Simulation summary

Task: estimate the LAK + Landauer transport result for Ti at the (11-23)[1-100] symmetric tilt grain boundary in hcp Ru (substituting for Ru, 3.63 solute atoms per nm²) (remark: the same calculation in r2SCAN missed its lab check on pure metals' clean boundaries; may not be converged).
Answer: increase in resistance-area product over the clean boundary 0.007 fΩ m², RA 0.664 fΩ m², 1 − T̄ (T̄ = mean electron transmission probability) 53.7 % and Landauer–Büttiker conductance per unit area 0.8086 ×10¹⁵ S/m²

Task: estimate the LAK + Landauer transport result for fluorine impurity at the Σ5 (210)[001] symmetric tilt boundary in fcc copper (substitutional solute on the Cu site, 3.5 atoms nm⁻²) (remark: the same calculation in r2SCAN missed its lab check on pure metals' clean boundaries).
Answer: increase in resistance-area product over the clean boundary 0.428 fΩ m², RA 0.574 fΩ m², 1 − T̄ (T̄ = mean electron transmission probability) 39.9 % and Landauer–Büttiker conductance per unit area 0.6941 ×10¹⁵ S/m²

Task: estimate the LAK + Landauer transport result for the C-decorated (001) Σ5 twist GB in BCC Mo (interstitial occupancy, solute areal density of 1.01×10¹⁴ cm⁻²) (remark: the same calculation in r2SCAN missed its lab check on pure metals' clean boundaries; may not be converged).
Answer: increase in resistance-area product over the clean boundary 0.040 fΩ m², RA 1.23 fΩ m², 1 − T̄ (T̄ = mean electron transmission probability) 59.6 % and Landauer–Büttiker conductance per unit area 0.4833 ×10¹⁵ S/m²

Task: estimate the LAK + Landauer transport result for substitutional Ni on the Al site of the Σ9(221)[11̄0] symmetric tilt grain boundary in CsCl-type NiAl (solute coverage 4.06 atoms/nm²) (remark: the same calculation in r2SCAN missed its lab check on pure metals' clean boundaries; a lower structure may exist; may not be converged).
Answer: increase in resistance-area product over the clean boundary 0.090 fΩ m², RA 1.27 fΩ m², 1 − T̄ (T̄ = mean electron transmission probability) 57.3 % and Landauer–Büttiker conductance per unit area 0.4508 ×10¹⁵ S/m²